We ran PBEsol on r2SCAN geometries on Se on Cu's site at the top of the slip by 1/6[11-2] on (111) in Cu in Fm-3m (remark: not checked against measurements) and found that its segregation energy at the site closest to the fault plane (negative = bound) is -0.182 eV. We ran PBEsol on r2SCAN geometries on P on Si's site at the stacking fault on (001) in titanium disilicide in Fddd (with a shift of 1/4[110], axes b < a < c) (remark: not checked against measurements) and found that its segregation energy at the site closest to the fault plane (negative = bound) is -0.050 eV.